Compound; Space group; System; Method; Remark; Result
Rb2B10O14(OH)4·H2O; P-1, triclinic; -; an optimally tuned hybrid (PBE-based, with a spin-orbit correction); -; calculated excess of the least direct gap over the band gap, by the optimally tuned hybrid 0.07 eV
Sc2TeSe; R-3m, rhombohedral; -; DFT (r2SCAN); -; net magnetic moment 0.00 μB per atom
KSc8Se6S6; P-3m1, trigonal; -; DFT (r2SCAN); -; formation energy -2.02 eV per atom
Sr3Ir2O9; R-3c, rhombohedral; (01-12) slab; DFT (r2SCAN); may be polar; surface energy 1.13 J/m²
LaRh2B2; I4/mmm; (103) surface; DFT (PBEsol); -; surface energy 1.79 J/m²
Cu2HfI6; P-1, triclinic; -; r2SCAN+rVV10; -; net magnetic moment 0.00 μB per atom
BPH; Cm, monoclinic; -; HSEsol; -; "calculated least direct gap 2.78 eV; density 2.13 g/cm³; energy above competing phases 45 meV/atom"
NaIn5Se8; F-43m, cubic; -; hybrid DFT (HSE06); -; calculated band gap 0.45 eV
HgAs2O6; P-31m, trigonal; -; hybrid DFT (HSE06); -; "calculated least direct gap 3.48 eV; calculated band gap with spin-orbit coupling 2.55 eV"
Y2ScNi; Pnma, orthorhombic; -; revTPSS; -; "density 4.92 g/cm³; states at Fermi level 1.06 per eV per atom"
PdSb32O47; P1, triclinic; -; r2SCANh; -; density 5.72 g/cm³
K3DySc2O6; C2/m, monoclinic; -; hybrid DFT (HSE06); 4f moments left out; net magnetic moment 0.00 μB per atom
AcPd4Au; Cmmm, orthorhombic; -; DFT (r2SCAN); -; bulk modulus 131 GPa
Li8Th3ZrTe12; P2, monoclinic; -; DFT (r2SCAN); -; "density 5.22 g/cm³; energy above competing phases 23 meV/atom; cohesive energy 3.88 eV/atom"
ScPt4Al; I4/mmm, tetragonal; -; DFT (r2SCAN); -; volume 15.3 Å³ per atom
CuPdSi2O6; Pmma, orthorhombic; -; r2SCAN+U+rVV10; -; "density 4.56 g/cm³; energy above competing phases 134 meV/atom"